First-principles data

scalar-relativistic ωB97M-V run on neutral Ti atom interacting with a neutral As atom in vacuum, lowest state found, impact parameter b = 0, vs. E_cm (remark: not checked against measurements) finished: minimum internuclear distance at a collision energy of 1000 eV = 0.535 Å, minimum internuclear distance at a collision energy of 3000 eV = 0.3735 Å
scalar-relativistic r2SCAN run on an isolated pair of neutral He and Ag atoms, lowest electronic state found, head-on collision, by centre-of-mass energy (remark: not checked against measurements) finished: minimum internuclear distance at a collision energy of 1000 eV = 0.2755 Å, minimum internuclear distance at a collision energy of 3000 eV = 0.1552 Å
scalar-relativistic Hartree-Fock run on neutral O atom interacting with a neutral Pb atom in vacuum, lowest state found, impact parameter b = 0, vs. E_cm (remark: not checked against measurements; lacks spin-orbit coupling, which matters here) finished: minimum internuclear distance at a collision energy of 1 eV = 1.620 Å, minimum internuclear distance at a collision energy of 3 eV = 1.538 Å, minimum internuclear distance at a collision energy of 10 eV = 1.394 Å, minimum internuclear distance at a collision energy of 30 eV = 1.210 Å, minimum internuclear distance at a collision energy of 100 eV = 0.958 Å
scalar-relativistic Hartree-Fock run on neutral Nb atom interacting with a neutral Sn atom in vacuum, lowest state found, impact parameter b = 0, vs. E_cm (remark: not checked against measurements) finished: minimum internuclear distance at a collision energy of 1 eV = 2.282 Å, minimum internuclear distance at a collision energy of 3 eV = 2.104 Å, minimum internuclear distance at a collision energy of 10 eV = 1.831 Å, minimum internuclear distance at a collision energy of 30 eV = 1.544 Å, minimum internuclear distance at a collision energy of 100 eV = 1.225 Å, minimum internuclear distance at a collision energy of 300 eV = 0.948 Å
scalar-relativistic ωB97M-V run on neutral Al atom interacting with a neutral Ag atom in vacuum, lowest state found, impact parameter b = 0, vs. E_cm (remark: not checked against measurements) finished: minimum internuclear distance at a collision energy of 1000 eV = 0.525 Å, minimum internuclear distance at a collision energy of 3000 eV = 0.3545 Å
scalar-relativistic CCSD(T) run on neutral Ba atom interacting with a neutral Hg atom in vacuum, lowest state found, impact parameter b = 0, vs. E_cm (remark: not checked against measurements) finished: minimum internuclear distance at a collision energy of 1 eV = 2.826 Å, minimum internuclear distance at a collision energy of 3 eV = 2.405 Å, minimum internuclear distance at a collision energy of 10 eV = 1.975 Å, minimum internuclear distance at a collision energy of 30 eV = 1.635 Å, minimum internuclear distance at a collision energy of 100 eV = 1.310 Å, minimum internuclear distance at a collision energy of 300 eV = 1.049 Å
scalar-relativistic CCSD(T) run on neutral Rh atom interacting with a neutral Pd atom in vacuum, lowest state found, impact parameter b = 0, vs. E_cm (remark: not checked against measurements) finished: minimum internuclear distance at a collision energy of 100 eV = 1.150 Å, minimum internuclear distance at a collision energy of 300 eV = 0.919 Å, minimum internuclear distance at a collision energy of 1000 eV = 0.696 Å
scalar-relativistic LDA run on neutral H atom interacting with a neutral As atom in vacuum, lowest state found, impact parameter b = 0, vs. E_cm (remark: not checked against measurements) finished: minimum internuclear distance at a collision energy of 1000 eV = 0.1667 Å, minimum internuclear distance at a collision energy of 3000 eV = 0.0858 Å
scalar-relativistic MP2 run on neutral Cr atom interacting with a neutral Rh atom in vacuum, lowest state found, impact parameter b = 0, vs. E_cm (remark: not checked against measurements) finished: minimum internuclear distance at a collision energy of 100 eV = 1.006 Å, minimum internuclear distance at a collision energy of 300 eV = 0.801 Å, minimum internuclear distance at a collision energy of 1000 eV = 0.598 Å, minimum internuclear distance at a collision energy of 3000 eV = 0.4158 Å
scalar-relativistic Hartree-Fock run on neutral V atom interacting with a neutral Ga atom in vacuum, lowest state found, impact parameter b = 0, vs. E_cm (remark: not checked against measurements) finished: minimum internuclear distance at a collision energy of 1 eV = 2.184 Å, minimum internuclear distance at a collision energy of 3 eV = 1.909 Å, minimum internuclear distance at a collision energy of 10 eV = 1.589 Å, minimum internuclear distance at a collision energy of 30 eV = 1.296 Å, minimum internuclear distance at a collision energy of 100 eV = 1.002 Å, minimum internuclear distance at a collision energy of 300 eV = 0.748 Å
scalar-relativistic PBE0 run on an isolated pair of neutral Na and Pb atoms, lowest electronic state found, head-on collision, by centre-of-mass energy (remark: not checked against measurements) finished: minimum internuclear distance at a collision energy of 300 eV = 0.791 Å, minimum internuclear distance at a collision energy of 1000 eV = 0.553 Å, minimum internuclear distance at a collision energy of 3000 eV = 0.3808 Å
scalar-relativistic PBE0 run on neutral H atom interacting with a neutral Se atom in vacuum, lowest state found, impact parameter b = 0, vs. E_cm (remark: not checked against measurements) finished: minimum internuclear distance at a collision energy of 1 eV = 1.039 Å, minimum internuclear distance at a collision energy of 3 eV = 0.980 Å, minimum internuclear distance at a collision energy of 10 eV = 0.854 Å, minimum internuclear distance at a collision energy of 30 eV = 0.682 Å, minimum internuclear distance at a collision energy of 100 eV = 0.4623 Å, minimum internuclear distance at a collision energy of 300 eV = 0.2949 Å
scalar-relativistic LDA run on neutral Al atom interacting with a neutral Rh atom in vacuum, lowest state found, impact parameter b = 0, vs. E_cm (remark: not checked against measurements) finished: minimum internuclear distance at a collision energy of 1000 eV = 0.516 Å, minimum internuclear distance at a collision energy of 3000 eV = 0.3474 Å
scalar-relativistic LDA run on an isolated pair of neutral Li and Tl atoms, lowest electronic state found, head-on collision, by centre-of-mass energy (remark: not checked against measurements) finished: minimum internuclear distance at a collision energy of 300 eV = 0.558 Å, minimum internuclear distance at a collision energy of 1000 eV = 0.3638 Å, minimum internuclear distance at a collision energy of 3000 eV = 0.2268 Å
scalar-relativistic CCSD(T) run on neutral N atom interacting with a neutral Os atom in vacuum, lowest state found, impact parameter b = 0, vs. E_cm (remark: not checked against measurements; lacks spin-orbit coupling, which matters here) finished: minimum internuclear distance at a collision energy of 1 eV = 1.290 Å, minimum internuclear distance at a collision energy of 3 eV = 1.257 Å, minimum internuclear distance at a collision energy of 10 eV = 1.172 Å, minimum internuclear distance at a collision energy of 30 eV = 1.038 Å, minimum internuclear distance at a collision energy of 100 eV = 0.848 Å
scalar-relativistic Hartree-Fock run on neutral Al atom interacting with a neutral Ti atom in vacuum, lowest state found, impact parameter b = 0, vs. E_cm (remark: not checked against measurements) finished: minimum internuclear distance at a collision energy of 1000 eV = 0.429 Å, minimum internuclear distance at a collision energy of 3000 eV = 0.274 Å
scalar-relativistic MP2 run on neutral As atom interacting with a neutral Ta atom in vacuum, lowest state found, impact parameter b = 0, vs. E_cm (remark: not checked against measurements; lacks spin-orbit coupling, which matters here) finished: minimum internuclear distance at a collision energy of 1 eV = 1.774 Å, minimum internuclear distance at a collision energy of 3 eV = 1.718 Å, minimum internuclear distance at a collision energy of 10 eV = 1.592 Å, minimum internuclear distance at a collision energy of 30 eV = 1.396 Å, minimum internuclear distance at a collision energy of 100 eV = 1.133 Å
scalar-relativistic r2SCAN run on neutral Ar atom interacting with a neutral Ti atom in vacuum, lowest state found, impact parameter b = 0, vs. E_cm (remark: not checked against measurements; r2SCAN's free Ti atom has a configuration that isn't the lowest in CCSD(T)) finished: minimum internuclear distance at a collision energy of 1 eV = 2.148 Å, minimum internuclear distance at a collision energy of 3 eV = 1.885 Å, minimum internuclear distance at a collision energy of 10 eV = 1.573 Å, minimum internuclear distance at a collision energy of 30 eV = 1.276 Å, minimum internuclear distance at a collision energy of 100 eV = 0.950 Å, minimum internuclear distance at a collision energy of 300 eV = 0.715 Å
scalar-relativistic LDA run on an isolated pair of neutral In and Lu atoms, lowest electronic state found, head-on collision, by centre-of-mass energy (remark: not checked against measurements) finished: minimum internuclear distance at a collision energy of 1 eV = 2.135 Å, minimum internuclear distance at a collision energy of 3 eV = 2.011 Å, minimum internuclear distance at a collision energy of 10 eV = 1.778 Å, minimum internuclear distance at a collision energy of 30 eV = 1.513 Å, minimum internuclear distance at a collision energy of 100 eV = 1.217 Å, minimum internuclear distance at a collision energy of 300 eV = 0.963 Å
scalar-relativistic CCSD(T) run on neutral S atom interacting with a neutral Tc atom in vacuum, lowest state found, impact parameter b = 0, vs. E_cm (remark: not checked against measurements) finished: minimum internuclear distance at a collision energy of 1000 eV = 0.541 Å, minimum internuclear distance at a collision energy of 3000 eV = 0.3698 Å
scalar-relativistic MP2 run on an isolated pair of neutral Na and Xe atoms, lowest electronic state found, head-on collision, by centre-of-mass energy (remark: not checked against measurements) finished: minimum internuclear distance at a collision energy of 1000 eV = 0.525 Å
scalar-relativistic MP2 run on neutral Mg atom interacting with a neutral Rh atom in vacuum, lowest state found, impact parameter b = 0, vs. E_cm (remark: not checked against measurements) finished: minimum internuclear distance at a collision energy of 1 eV = 1.777 Å, minimum internuclear distance at a collision energy of 3 eV = 1.670 Å, minimum internuclear distance at a collision energy of 10 eV = 1.469 Å, minimum internuclear distance at a collision energy of 30 eV = 1.234 Å, minimum internuclear distance at a collision energy of 100 eV = 0.976 Å, minimum internuclear distance at a collision energy of 300 eV = 0.735 Å
scalar-relativistic ωB97M-V run on neutral Li atom interacting with a neutral Ti atom in vacuum, lowest state found, impact parameter b = 0, vs. E_cm (remark: not checked against measurements) finished: minimum internuclear distance at a collision energy of 1000 eV = 0.2536 Å, minimum internuclear distance at a collision energy of 3000 eV = 0.1385 Å
scalar-relativistic ωB97M-V run on an isolated pair of neutral Ti and Ag atoms, lowest electronic state found, head-on collision, by centre-of-mass energy (remark: not checked against measurements) finished: minimum internuclear distance at a collision energy of 1 eV = 2.012 Å, minimum internuclear distance at a collision energy of 3 eV = 1.852 Å, minimum internuclear distance at a collision energy of 10 eV = 1.590 Å, minimum internuclear distance at a collision energy of 30 eV = 1.330 Å, minimum internuclear distance at a collision energy of 100 eV = 1.052 Å, minimum internuclear distance at a collision energy of 300 eV = 0.816 Å
scalar-relativistic PBE0 run on neutral Ti atom interacting with a neutral Mo atom in vacuum, lowest state found, impact parameter b = 0, vs. E_cm (remark: not checked against measurements) finished: minimum internuclear distance at a collision energy of 1000 eV = 0.580 Å, minimum internuclear distance at a collision energy of 3000 eV = 0.399 Å
scalar-relativistic ωB97M-V run on neutral Cr atom interacting with a neutral Pd atom in vacuum, lowest state found, impact parameter b = 0, vs. E_cm (remark: not checked against measurements) finished: minimum internuclear distance at a collision energy of 1000 eV = 0.600 Å, minimum internuclear distance at a collision energy of 3000 eV = 0.4185 Å
scalar-relativistic r2SCAN run on neutral Ga atom interacting with a neutral Hg atom in vacuum, lowest state found, impact parameter b = 0, vs. E_cm (remark: not checked against measurements) finished: minimum internuclear distance at a collision energy of 1000 eV = 0.677 Å, minimum internuclear distance at a collision energy of 3000 eV = 0.4995 Å
scalar-relativistic LDA run on an isolated pair of neutral H and P atoms, lowest electronic state found, head-on collision, by centre-of-mass energy (remark: not checked against measurements) finished: minimum internuclear distance at a collision energy of 1000 eV = 0.1138 Å, minimum internuclear distance at a collision energy of 3000 eV = 0.0518 Å
scalar-relativistic r2SCAN run on neutral Zn atom interacting with a neutral Hg atom in vacuum, lowest state found, impact parameter b = 0, vs. E_cm (remark: not checked against measurements) finished: minimum internuclear distance at a collision energy of 1000 eV = 0.671 Å, minimum internuclear distance at a collision energy of 3000 eV = 0.4951 Å
scalar-relativistic r2SCAN run on neutral Fe atom interacting with a neutral Lu atom in vacuum, lowest state found, impact parameter b = 0, vs. E_cm (remark: not checked against measurements) finished: minimum internuclear distance at a collision energy of 1000 eV = 0.629 Å, minimum internuclear distance at a collision energy of 3000 eV = 0.4562 Å
scalar-relativistic Hartree-Fock run on neutral Si atom interacting with a neutral Ru atom in vacuum, lowest state found, impact parameter b = 0, vs. E_cm (remark: not checked against measurements) finished: minimum internuclear distance at a collision energy of 1 eV = 1.839 Å, minimum internuclear distance at a collision energy of 3 eV = 1.710 Å, minimum internuclear distance at a collision energy of 10 eV = 1.489 Å, minimum internuclear distance at a collision energy of 30 eV = 1.266 Å, minimum internuclear distance at a collision energy of 100 eV = 1.005 Å, minimum internuclear distance at a collision energy of 300 eV = 0.765 Å
scalar-relativistic PBE0 run on neutral Ne atom interacting with a neutral Rb atom in vacuum, lowest state found, impact parameter b = 0, vs. E_cm (remark: not checked against measurements) finished: minimum internuclear distance at a collision energy of 1000 eV = 0.4566 Å, minimum internuclear distance at a collision energy of 3000 eV = 0.2984 Å